Simulation summary

ZrNb$_{2}$C$_{2}$ (Immm, #71) | isotropic Eliashberg theory in r²SCAN | r2SCAN superconducting transition temperature from isotropic Eliashberg theory including any spin-orbit correction 0.0 K
WRu$_{3}$ (P-6m2, #187) | r²SCAN+rVV10 | middle principal plasma frequency normalised by the highest 1 | flat-surface solar absorptance 30 % | visible light transmittance of a film 10 nm thick 8 % | localized surface plasmon resonance quality factor −ε$_{1}$/ε$_{2}$ at 1064 nm 0.23 | power reflection coefficient at 1064 nm 70 % | polarization contrast in reflectance at 1064 nm 11 points
CoTi2Te4 (C2/m) | DFT (r2SCAN) | E$_{form}$ -0.6 eV/atom
ZnGe(SO4)3 (R3c) | hybrid DFT (HSE06) | computed smallest direct band-gap energy E$_{g}$,dir 4.95 eV